DFT results

Q: What does r²SCAN give for Si replacing Hf paired with Si replacing Hf in monoclinic HfO2 (space group No. 14) (net magnetization 0 μB (q = -2), 1 μB (q = -3), metastable geometry for q = -2) (remark: a lower electronic state was found; one charge is never the lowest (negative U); the pair isn't bound at some charges; one vibration describes it poorly; one charge would lose its carrier to a band; from an extrapolated curve; such barriers missed their lab check, and real ones can be far lower)?
A: The classical electron capture barrier at charge -2 from the configuration coordinate diagram is 0.72 eV and the Marcus barrier for electron capture in charge state -2 is 0.44 eV.

Q: What does r²SCAN give for Co replacing Al in alpha-Al2O3 (net magnetization 2 μB (q = 0), 3 μB (q = -1), metastable geometry for q = 0) (remark: a lower electronic state was found; from an extrapolated curve; such barriers missed their lab check, and real ones can be far lower)?
A: The E_b,p (classical, CC diagram, q = -1 before capture) is 0.30 eV.

Q: What does r²SCAN give for Ge on Si's site next to Ge on Si's site in beta-Si3N4 (space group P63/m) (net spin 0 μB at charge 0 and 1 μB at charge -1) (remark: one charge is never the lowest (negative U); the pair isn't bound at some charges; such barriers missed their lab check, and real ones can be far lower)?
A: The E_b,p (classical, CC diagram, q = -1 before capture) is 2.15 eV.

Q: What does r²SCAN give for Au replacing Zr in monoclinic O2Zr (space group No. 14) (net spin moment: 1 μB for charge 0, 0 μB for charge -1) (remark: one charge is never the lowest (negative U); the host also self-traps holes; from an extrapolated curve; such barriers missed their lab check, and real ones can be far lower)?
A: The E_b,p (classical, CC diagram, q = -1 before capture) is 0.08 eV and the nonradiative hole capture barrier in the Marcus approximation, charge state -1 before capture is 0.11 eV.

Task: estimate the r²SCAN result for As replacing Ga in beta-Ga2O3 (at the Ga site with 4 O neighbors (average distance 1.84 Å), spin moment 0 μB in the +2 charge state and 1 μB in the +1 charge state) (remark: one charge is never the lowest (negative U); from an extrapolated curve; such barriers missed their lab check, and real ones can be far lower).
Answer: classical electron capture barrier at charge +2 from the configuration coordinate diagram 0.21 eV and Marcus barrier for electron capture in charge state +2 0.22 eV

Task: estimate the DD-r²SCAN result for an O substitutional in Si (net spin moment: 0 μB for charge 0, 1 μB for charge -1) (remark: it has rearranged away from the named sites; such barriers missed their lab check, and real ones can be far lower).
Answer: classical electron capture barrier at charge 0 from the configuration coordinate diagram 0.06 eV, Marcus barrier for electron capture in charge state 0 0.08 eV and nonradiative hole capture barrier in the Marcus approximation, charge state -1 before capture 0.83 eV

Q: What does DD-r²SCAN give for Ge replacing Hf in ordered Hf0.5Zr0.5O2 (space group No. 7) (net spin moment: 1 μB for charge -1, 0 μB for charge -2) (remark: one charge is never the lowest (negative U); the host also self-traps holes; such barriers missed their lab check, and real ones can be far lower)?
A: The E_b,p (classical, CC diagram, q = -2 before capture) is 1.93 eV and the nonradiative hole capture barrier in the Marcus approximation, charge state -2 before capture is 1.50 eV.

Q: What does HSE06 give for Be replacing Ga paired with a vacant Ga site in GaN (net spin moment: 2 μB for charge 0, 3 μB for charge -1) (remark: the same atoms are lower as another defect; may be a broken-symmetry spin state; the spin is unsure; the carrier's state changes on the way, so the curve is extrapolated; the carrier changes its orbital on the way; from an extrapolated curve; such barriers missed their lab check, and real ones can be far lower)?
A: The classical electron capture barrier at charge 0 from the configuration coordinate diagram is 2.01 eV.

Q: What does r²SCAN give for Co on Ti's site in anatase TiO2 (space group I41/amd) (net spin 1 μB at charge 0 and 2 μB at charge -1, in a metastable form at charge -1) (remark: the same atoms are lower as another defect; a lower electronic state was found; the host also self-traps holes; such barriers missed their lab check, and real ones can be far lower)?
A: The E_b,p (classical, CC diagram, q = -1 before capture) is 0.12 eV and the nonradiative hole capture barrier in the Marcus approximation, charge state -1 before capture is 0.10 eV.